First-principles data

Crystal; Symmetry; Theory; u_rms(Y) along a at 298 K [angstrom]; b-axis RMS displacement of Y at 298 K [angstrom]; Y c-axis RMS displacement at 298 K [angstrom]; u_rms(Sc) along a at 298 K [angstrom]; b-axis RMS displacement of Sc at 298 K [angstrom]; Sc c-axis RMS displacement at 298 K [angstrom]
YSc3(BO3)4; P-1; r2SCAN; 0.077; 0.069; 0.071; 0.068; 0.068; 0.069